Computed values

| Crystal | System | Method | Remark | d_min(Mg_ads-Pt_surf) [Å] |
|---|---|---|---|---|
| MgCp2 adsorbed on bare Pt(111) | coverage 0.94 per nm², intact | vdW-DF2 | partly dissociated, with a bond stretched by over 18% | 2.64 |